r²SCAN+rVV10 run on monoclinic K₂Ag₂F₉ (C2/m, monoclinic) (remark: the magnetic order is undecided) finished: net spin moment = 0.0 μB/atom
DFT-r2SCAN run on rhombohedral K₃SbS₃ (R3c, rhombohedral) finished: net spin moment = 0.0 μB/atom